Simulation summary

Q: What does r2SCAN+U give for beta-MnO2 (P42/mnm)?
A: The % change in a per 1% change in cell volume is 0.37 and the relative change in cell parameter c (%) for a relative volume change of 1% is 0.26.

Q: What does r2SCAN meta-GGA give for 3R beta-copper thiocyanate (R3m)?
A: The % change in a per 1% change in cell volume is 0.48 and the relative change in cell parameter c (%) for a relative volume change of 1% is 0.05.